| Formula | Space group | Theory | Result | observed |
|---|---|---|---|---|
| orthorhombic Pd₄Ni₂Sn₃ | Amm2 | MACE-MPA-0 (machine-learned potential) | modulus of rigidity (Hill average) 36.33 GPa; Young's modulus (Voigt–Reuss–Hill average) 99.94 GPa; max. Γ phonon freq. (computed cell) 206.7 cm^-1; Poisson's ratio (Voigt–Reuss–Hill average) 0.376; longitudinal sound speed in the polycrystalline material 4.241 km s⁻¹; polycrystalline transverse sound velocity 1.893 km s⁻¹ | - |
| InAlPAs | P3m1 | r²SCAN | modulus of rigidity (Hill average) 37.47 GPa; Young's modulus (Voigt–Reuss–Hill average) 95.63 GPa; single-crystal elastic constant C11 123.7 GPa; single-crystal elastic constant C12 48.70 GPa; single-crystal elastic constant C13 36.27 GPa; single-crystal elastic constant C33 151.5 GPa | - |
| KNaSe | F-43m | GGA-PBEsol | modulus of rigidity (Hill average) 7.85 GPa; Young's modulus (Voigt–Reuss–Hill average) 20.90 GPa; mixing enthalpy with respect to Fm3̄m K₂Se and Fm3̄m Na₂Se 46.08 meV atom⁻¹ | - |
| monoclinic CdHgZnS₃ | Cm | Stillinger-Weber (force field) | modulus of rigidity (Hill average) 26.81 GPa; Young's modulus (Voigt–Reuss–Hill average) 71.06 GPa; Poisson's ratio (Voigt–Reuss–Hill average) 0.325; longitudinal sound speed in the polycrystalline material 4.267 km s⁻¹; polycrystalline transverse sound velocity 2.172 km s⁻¹; Debye temperature ΘD from the average sound velocity 254.4 K | - |
| monoclinic Mg₃HgGe₂Se₈ | C2 | PET-OMat-S (machine-learned potential) | modulus of rigidity (Hill average) 15.14 GPa; Young's modulus (Voigt–Reuss–Hill average) 38.57 GPa; max. Γ phonon freq. (computed cell) 290.2 cm^-1; mixing enthalpy with respect to I4̄ Hg₂GeSe₄ and I4̄ Mg₂GeSe₄ -0.211 meV atom⁻¹; Poisson's ratio (Voigt–Reuss–Hill average) 0.274; longitudinal sound speed in the polycrystalline material 3.263 km s⁻¹ | - |
| monoclinic Cu₄Al₃ | C2/m | PET-OMAD-S (machine-learned potential) | modulus of rigidity (Hill average) 47.48 GPa; Young's modulus (Voigt–Reuss–Hill average) 125.8 GPa; Poisson's ratio (Voigt–Reuss–Hill average) 0.324; longitudinal sound speed in the polycrystalline material 5.424 km s⁻¹; polycrystalline transverse sound velocity 2.766 km s⁻¹; Debye temperature ΘD from the average sound velocity 394.4 K | - |
| face-centered cubic Ti | - | MEAM (force field) | modulus of rigidity (Hill average) 46.59 GPa; Young's modulus (Voigt–Reuss–Hill average) 122.3 GPa; single-crystal elastic constant C11 148.6 GPa; single-crystal elastic constant C12 88.74 GPa; single-crystal elastic constant C44 62.68 GPa; Poisson's ratio (Voigt–Reuss–Hill average) 0.312 | Ti (hcp, P63/mmc): Young's modulus 116 GPa, Poisson's ratio 0.321; Ti (phase not stated): shear modulus 44 GPa (298 K, from measured Young's modulus and Poisson's ratio, impulse excitation) |
| rhombohedral Na₃LiBrCl₃ | R3m | GGA-PBE | modulus of rigidity (Hill average) 3.99 GPa; Young's modulus (Voigt–Reuss–Hill average) 11.13 GPa; max. Γ phonon freq. (computed cell) 288.5 cm^-1; mixing enthalpy with respect to P4̄3m Na₃LiBr₄ and P4̄3m Na₃LiCl₄ 2.421 meV atom⁻¹; Poisson's ratio (Voigt–Reuss–Hill average) 0.394; longitudinal sound speed in the polycrystalline material 3.496 km s⁻¹ | - |
| monoclinic In₂AlGaP₃As | Cm | MACE-MPA-0 (machine-learned potential) | modulus of rigidity (Hill average) 34.23 GPa; Young's modulus (Voigt–Reuss–Hill average) 89.13 GPa; mixing enthalpy with respect to Cmm2 In₂Ga₂P₃As and Cmm2 In₂Al₂P₃As 1.004 meV atom⁻¹; Poisson's ratio (Voigt–Reuss–Hill average) 0.302; HV (empirical estimate) 5.169 GPa; longitudinal sound speed in the polycrystalline material 5.341 km s⁻¹ | - |
| ScIn2N3 | Immm | PET-OMat-S (machine-learned potential) | modulus of rigidity (Hill average) 94.98 GPa; Young's modulus (Voigt–Reuss–Hill average) 239.8 GPa; max. Γ phonon freq. (computed cell) 495.6 cm^-1; mixing enthalpy with respect to Fm3̄m ScN and Fm3̄m InN 48.70 meV atom⁻¹; Poisson's ratio (Voigt–Reuss–Hill average) 0.263; longitudinal sound speed in the polycrystalline material 6.505 km s⁻¹ | - |
| tetragonal TiCoNiSi₆ | I4mm | SevenNet-0 (machine-learned potential) | modulus of rigidity (Hill average) 39.26 GPa; Young's modulus (Voigt–Reuss–Hill average) 108.6 GPa; single-crystal elastic constant C11 185.6 GPa; single-crystal elastic constant C12 127.5 GPa; single-crystal elastic constant C13 136.3 GPa; single-crystal elastic constant C33 236.8 GPa | - |
| hexagonal HfMoN₂ | P6̄m2 | PET-MAD-S 1.6 (machine-learned potential) | modulus of rigidity (Hill average) 154.4 GPa; Young's modulus (Voigt–Reuss–Hill average) 378.2 GPa; single-crystal elastic constant C11 438.2 GPa; single-crystal elastic constant C12 140.4 GPa; single-crystal elastic constant C13 96.37 GPa; single-crystal elastic constant C33 519.1 GPa | - |
| triclinic Zn₄Hg₅S₃Te₆ | P1 | PET-OMat-S (machine-learned potential) | modulus of rigidity (Hill average) 16.66 GPa; Young's modulus (Voigt–Reuss–Hill average) 43.96 GPa; max. Γ phonon freq. (computed cell) 274.3 cm^-1; mixing enthalpy with respect to P3m1 Hg₃STe₂ and P3m1 Zn₃STe₂ 10.09 meV atom⁻¹; Poisson's ratio (Voigt–Reuss–Hill average) 0.320; longitudinal sound speed in the polycrystalline material 3.107 km s⁻¹ | - |
| In5Al3P7As | Cm | GFN1-xTB (tight binding) | modulus of rigidity (Hill average) 26.43 GPa; Young's modulus (Voigt–Reuss–Hill average) 70.23 GPa | - |
| monoclinic SnPbSi₆C₄Ge₄ | Pm | PET-MAD-S 1.6 (machine-learned potential) | modulus of rigidity (Hill average) 55.26 GPa; Young's modulus (Voigt–Reuss–Hill average) 140.4 GPa; max. Γ phonon freq. (computed cell) 800.4 cm^-1; Poisson's ratio (Voigt–Reuss–Hill average) 0.270; longitudinal sound speed in the polycrystalline material 5.832 km s⁻¹; polycrystalline transverse sound velocity 3.274 km s⁻¹ | - |
| monoclinic CoCu | C2/m | EAM (force field) | modulus of rigidity (Hill average) 60.71 GPa; Young's modulus (Voigt–Reuss–Hill average) 159.1 GPa; Poisson's ratio (Voigt–Reuss–Hill average) 0.311; longitudinal sound speed in the polycrystalline material 4.995 km s⁻¹; polycrystalline transverse sound velocity 2.618 km s⁻¹; Debye temperature ΘD from the average sound velocity 386.5 K | - |